Simulation summary

zircon-type hafnium silicate, B–P complex (B_Si–P_Si)
functional: r2SCAN
remark: some electrons of B_Si–P_Si(-4) may be the host's own; B_Si–P_Si(-4) may not be converged
metastable trap level E_t − E_v (3-/4-): 5.13 eV

trigonal AgScS2 [P-3m1, No. 164], interstitial S (S_i), in the growth that favours it most
functional: r2SCAN with HSE06 band edges
formation energy E_f of the defect with charge +2 for a Fermi level at the top of the valence band: 1.40 eV
formation energy E_f of the defect with charge +1 for a Fermi level at the top of the valence band: 1.47 eV
formation energy E_f of the defect with charge 0 for a Fermi level at the top of the valence band: 1.82 eV
formation energy E_f of the defect with charge -1 for a Fermi level at the top of the valence band: 4.08 eV
formation energy E_f of the defect with charge -2 for a Fermi level at the top of the valence band: 5.34 eV

monoclinic Sc3NiSi3 [C2/m, No. 12], (001)-oriented surface, terminated by ScSi over Sc
functional: r2SCAN
shift of the outer Sc atoms toward the vacuum, relative to the slab midplane: -0.01 Å
shift of the outer Si atoms toward the vacuum, relative to the slab midplane: 0.07 Å

α-quartz silica [P3_221, No. 154], C–S complex (C_O–S_O)
functional: PBE0
remark: C_O–S_O(-1) has rearranged away from the named sites; C_O–S_O(-2) has rearranged away from the named sites
trap level E_t − E_v (1-/2-): 5.52 eV

rhombohedral GaVO2 [R-3m, No. 166], (0001)-oriented surface, terminated by a half layer of Ga over O
functional: r2SCAN
mean of the two principal surface stresses (tension positive): -1.1 N/m

orthorhombic Li2TaO3 [Immm, No. 71], (105)-oriented surface, terminated by Li over O
functional: r2SCAN
WF: 1.7 eV

monoclinic Y2(CN2)3 (yttrium carbodiimide) [C2/m, No. 12]
functional: r2SCAN
E_hull: 0.0 meV per atom
cohesive energy: 6.37 eV/atom
density: 3.53 g/cm3

CrTi2Se6 [C2/m], (20-1) surface, ending in 3 Se over CrTi2
functional: r2SCAN+rVV10
surface formation energy: 0.2 J m-2

rhombohedral GaSe (gallium selenide) [R3m, No. 160]
functional: r2SCAN+rVV10
monolayer thickness excluding van der Waals radii: 4.75 Å
lattice strain on going from bulk to free-standing monolayer: 0.0 %
bulk interlayer spacing: 8.03 Å
distance of closest approach between atoms of different layers: 3.94 Å

MgCdSi2As4 [I-4], As vacancy
functional: r2SCAN with HSE06 band edges
no. of unpaired e⁻ (charge +3): 0.00
no. of unpaired e⁻ (charge +2): 1
no. of unpaired e⁻ (charge +1): 0.00
no. of unpaired e⁻ (charge 0): 1
no. of unpaired e⁻ (charge -1): 0.00
no. of unpaired e⁻ (charge -2): 1

monoclinic Ba2Gd(BO3)2Cl [P2_1/m, No. 11], (001)-oriented surface, terminated by Ba over Cl
functional: r2SCAN
surface formation energy: 0.4 J m-2

monoclinic HfO2 [P21/c], Lu on Hf's site next to S on O's site
functional: HSE06
remark: the host may rearrange around Lu_Hf–S_O(+5); Lu_Hf–S_O(+5) may not be converged; the host may rearrange around S_O(+6); S_O(+6) may not be converged; a level of Lu_Hf–S_O may be missing
E_bind (Lu_Hf (q = -1) + S_O (q = +6) -> (Lu_Hf-S_O) (q = +5), positive = bound): 1.79 eV

monoclinic SrO2 (strontium peroxide) [C2/c, No. 15], (10-1)-oriented surface, terminated by O over Sr, from the bulk band edges
functional: r2SCAN
E_vac − E_VBM: 4.8 eV

rhombohedral Al4B6O15 [R3, No. 146], neutral vacancy on the O sublattice (V_O), site 9b at 0.07 0.68 0.26, O-rich
functional: r2SCAN
formation enthalpy: 6.7 eV

brannerite-type ZnV2O6 [C2/m], Al on Zn's site
functional: r2SCAN with HSE06 band edges
remark: further charges may be stable
luminescence band width at room temperature for capture of a hole by the defect with charge 0: 0.52 eV

tetragonal CuAl3P2Se2 [P-4m2, No. 115], (114)-oriented surface, terminated by CuAl3P2Se2 over CuAl3P2Se2
functional: r2SCAN
onset of empty surface states below the bulk CB edge: 0.42 eV
mean of the two principal surface stresses (tension positive): 0.6 N/m

tetragonal AgCd2GaSe4 [I-42m, No. 121], (110)-oriented surface, terminated by AgGaSe2 over Se, from the bulk band edges
functional: HSE06
E_vac − E_VBM: 6.1 eV

tetragonal NiTa2O6 (nickel tantalate) [P4_2/mnm, No. 136], (110)-oriented surface, terminated by 2 O over O, from the bulk band edges
functional: r2SCAN+U
electron affinity χ: 4.6 eV

orthorhombic Al4SnO7 [Pmn2_1, No. 31], (110)-oriented surface, terminated by Al over O
functional: r2SCAN
surface formation energy: 1.2 J m-2

Nb2InC MAX phase [P63/mmc], (0001) surface, ending in Nb over C
functional: r2SCAN
WF: 4.7 eV

PbTe2 [Pa-3], (110) surface, ending in PbTe2 (out of Pb2Te2) over Te, from the bulk band edges
functional: HSE06
E_vac − E_VBM: 4.4 eV

zinc blende ZnSe, Sb_i migration, charge state +1
functional: r2SCAN
remark: this method missed its lab check
3D migration barrier: 0.54 eV

quartz-type BAsO4 [P3121], Cl on O's site, site 6c at 0.13 0.72 0.29
functional: HSE06
trap level E_t − E_v (1+/1-): 4.09 eV
trap depth E_c − E_t (1+/1-): 2.48 eV

Ga4AsP3 [P-43m], (110) surface, ending in Ga2P2 over Ga2AsP, from the bulk band edges
functional: r2SCAN
electron affinity χ: 3.8 eV

anatase titanium dioxide, Mg–N complex (Mg_Ti–N_O)
functional: HSE06
E_bind (E_F at the CBM, positive = bound): -0.53 eV
E_bind (neutral defects, positive = bound): 2.88 eV

tetragonal Ga2TeSe4 [I4/m, No. 87], S-for-Se substitution (S_Se), in the growth that favours it most
functional: r2SCAN+rVV10 with HSE06 band edges
midgap formation energy: 0.11 eV

tetragonal CrTiMoO6 [P4_2nm, No. 102], (100)-oriented surface, terminated by 3 O over CrTiMo
functional: r2SCAN+U
surface formation energy: 1.3 J m-2

orthorhombic MgPd2PtO6 [Cmmm, No. 65], vacancy on the O sublattice (V_O), site 8p at 0.21 0.37 0
functional: r2SCAN with HSE06 band edges
trap level E_t − E_v (0/1-): 0.16 eV
trap depth E_c − E_t (0/1-): 0.33 eV

Zr2NiP0.5As1.5 [P63/mmc], random alloy
functional: r2SCAN
alloy mixing energy E_mix: 2.5 meV per atom
mixing enthalpy interaction parameter: 0.033 eV per shared site
density: 7.15 g/cm3
relative volume of mixing ΔV_mix/V_Vegard: 0.0 %

monoclinic LiPr2(CN2)2F3 [C2/c, No. 15], neutral vacancy on the F sublattice (V_F), site 8f at 0.19 0.12 0.37, F-rich
functional: r2SCAN
formation enthalpy: 6.5 eV

beta-strontium orthosilicate, Li-for-Sr substitution (Li_Sr), site 4e at 0.31 0.16 0.08
functional: DD-RSH-CAM
remark: further charges may be stable
trap level E_t − E_v (1+/0): 2.01 eV
trap depth E_c − E_t (1+/0): 6.27 eV
trap level E_t − E_v (0/1-): 2.25 eV
trap depth E_c − E_t (0/1-): 6.03 eV

monoclinic AuCrTe4 [P2/m, No. 10], (100)-oriented surface, terminated by Te over Te and AuCr
functional: r2SCAN+rVV10
shift of the outer Te atoms toward the vacuum, relative to the slab midplane: 0.04 Å